r2SCAN shifted to the HSE06 gap predicts that ZnBaOSe [P3m1] has a refractive index perpendicular to the c axis at 589 nm of 2.42 and an index of refraction for c-polarized light (589 nm) of 2.12.
r2SCAN predicts that the Fe-Co-Pt compound FeCo2Pt8 [C2/m] has a site-projected magnetic moment of Fe of 3.49 μ_B and a site-projected magnetic moment of Co of 2.26 μ_B.